{"formula": "Cu₃TaSeS₃", "sg": "R3m, No. 160", "xc": "HSE06", "formation enthalpy [eV/atom]": -0.3}
{"formula": "Tl3Sb2Te4I", "sg": "R-3m", "xc": "r²SCAN+rVV10", "atomic volume [Å³ per atom]": 35}
{"formula": "Ta5B12", "sg": "P6/mmm", "xc": "PBE", "formation enthalpy [eV/atom]": -0.7}
{"formula": "HfOS", "sg": "P6₃mc, No. 186", "xc": "HSE06", "calculated minimum direct band gap [eV]": 3.17}